First-principles data

We ran MS0 on CuAg2SnTe4 in I-42m (remark: doubtful: it includes the strain energy of another functional's geometry) and found that its formation energy per atom is -0.13 eV per atom.